Mg1 Pb1 S3 Sn1 (P3m1, No. 156), Al_Sn, 1/4 substitution by DFT-HSE06 -> ΔE_sub -0.29 eV
D019 MoIr₃, Si_Ir, 1/18 substitution by SevenNet-0 (machine-learned potential) -> ΔE_sub -0.47 eV
Ag6 Al2 La1 (P4/mmm, No. 123), Sn_Al, 1/8 substitution by DFT-PBEsol -> ΔE_sub -0.23 eV
Pb5CdSe3Te3 (P1), Sb substituting for Te (next to 1 Cd and 5 Pb), 1 in 6 by DFT-PBEsol -> ΔE_sub 1.29 eV